Within HSE06 hybrid DFT, hexagonal LiSrPO4 in P63 is found to have a calculated electronic band gap of 6.14 eV.
Within HSE06 hybrid DFT, Bi1 O6 Tb3 in R3 (remark: 4f levels left out) is found to have a calculated electronic band gap of 4.39 eV.
SbBr3 in Pnma was studied in HSE06 hybrid DFT, where its calculated electronic band gap equals 3.86 eV.
F4 O2 P2 in P1 was studied in r2SCAN+D4, where its calculated electronic band gap equals 5.82 eV.